DFT results

AuCoAs₂(101̄0) surface [P3̄m1], 10.0 Å slab
functional: PET-OMat-S (machine-learned potential)
surface energy per unit area: 0.57 J m-2

W2MoSi6 [C222], (001) surface, 6.6 Å film
functional: PBEsol
surface energy per unit area: 2.34 J m-2

Ag₃O₄ (silver(II,III) oxide) [P2₁/c], (010) face, 9.2 Å slab
functional: MACE-MPA-0 (machine-learned potential)
surface energy per unit area: 0.74 J m-2

rock-salt cadmium oxide(001) surface, 14.1 Å slab
functional: r²SCAN
surface energy per unit area: 0.77 J m-2
experiment: CdO (Fm-3m): mean surface energy 0.5 J/m² (rough surface enthalpy from heat of dissolution of powder, heat of solution calorimetry)

HfMoP2 [Imm2], (010) surface, 5.1 Å film
functional: PBE
surface energy per unit area: 2.29 J m-2

L12 CoPd₃(111) surface, 6.7 Å slab
functional: EAM (force field)
surface energy per unit area: 1.59 J m-2

Fe₂PtNi(110) surface [Pmmm], 6.4 Å slab
functional: MACE-MPA-0 (machine-learned potential)
surface energy per unit area: 1.79 J m-2

AlN (aluminum nitride), (101̄0) face, 8.1 Å slab
functional: PBEsol
surface energy per unit area: 2.31 J m-2

WGeSi(100) surface [I4mm], 6.6 Å slab
functional: PET-OMAD-S (machine-learned potential)
surface energy per unit area: 2.47 J m-2

Al₂CO (aluminum monoxycarbide) [P6̄m2], (112̄0) face, 10.4 Å slab
functional: PBE
surface energy per unit area: 1.17 J m-2

CdTe (cadmium telluride), (110) face, 7.0 Å slab
functional: SevenNet-l3i5+D3(BJ) (machine-learned potential)
surface energy per unit area: 0.37 J m-2

TiTa2N3 [I4/mmm], (001) surface, 19.5 Å film
functional: PBEsol
surface energy per unit area: 1.24 J m-2

AlTaCSi [R3m], (11-20) surface, 9.1 Å film
functional: PBEsol
surface energy per unit area: 2.14 J m-2

PdBiSb(001) surface [P1̄], 6.3 Å slab
functional: PBE
surface energy per unit area: 0.30 J m-2

zinc-blende InP [F-43m], (110) surface, 8.4 Å film
functional: PBEsol
remark: doubtful: it includes the strain energy of another functional's geometry
surface energy per unit area: 0.67 J m-2
experiment: surface energy 0.86 J/m² ((110) face, fracture surface energy)

AlB2P2As [P3m1], (11-20) surface, 5.0 Å film
functional: PBEsol
surface energy per unit area: 0.98 J m-2

ordered Hf₀.₅Zr₀.₅NiSn(112̄0) surface [R3m], 6.4 Å slab
functional: LDA
surface energy per unit area: 2.24 J m-2

ScVSi2 [Pmc21], (010) surface, 10.1 Å film
functional: PBEsol
surface energy per unit area: 1.99 J m-2

SnMgO₂(100) surface [P4/nmm], 4.7 Å slab
functional: MACE-MPA-0+D3(BJ) (machine-learned potential)
surface energy per unit area: 1.32 J m-2

InGa₂PAs₂(112̄0) surface [P3m1], 10.3 Å slab
functional: PBE
surface energy per unit area: 0.47 J m-2

M'-YTaO4 [P2/c], (010) surface, 5.4 Å film
functional: PBEsol
surface energy per unit area: 0.68 J m-2

HfTiO4 [P21/m], (010) surface, 7.3 Å film
functional: LAK
remark: doubtful: it includes the strain energy of another functional's geometry
surface energy per unit area: 0.83 J m-2

zinc-blende AlP [F-43m], (110) surface, 3.9 Å film
functional: SCAN
remark: doubtful: it includes the strain energy of another functional's geometry
surface energy per unit area: 0.85 J m-2

IrO2 [Pa-3], (110) surface, 6.9 Å film
functional: MACE-MPA-0 (machine-learned potential)
surface energy per unit area: 1.81 J m-2

FeCoNi(100) surface [Imm2], 6.2 Å slab
functional: EAM (force field)
surface energy per unit area: 2.02 J m-2

LaPd₂Ge₂(100) surface [I4/mmm], 6.6 Å slab
functional: PBE
surface energy per unit area: 1.17 J m-2

Ni2Si [Pnma], (010) surface, 7.4 Å film
functional: PBEsol
surface energy per unit area: 2.27 J m-2

CuPt-ordered Al₀.₅Ga₀.₅As(112̄0) surface, 4.0 Å slab
functional: RPBE+D3
remark: doubtful: it includes the strain energy of another functional's geometry
surface energy per unit area: 0.72 J m-2

PtPdCu₂(010) surface [C2/m], 8.2 Å slab
functional: EAM (force field)
surface energy per unit area: 2.17 J m-2

RuCuAl₄(100) surface [I422], 5.9 Å slab
functional: PBEsol
surface energy per unit area: 1.87 J m-2

HfTiN2 [P4/mmm], (110) surface, 8.8 Å film
functional: PBE
remark: doubtful: it includes the strain energy of another functional's geometry
surface energy per unit area: 1.43 J m-2

ordered W₀.₆Mo₀.₄(010) surface [Fmmm], 4.5 Å slab
functional: EAM (force field)
surface energy per unit area: 2.40 J m-2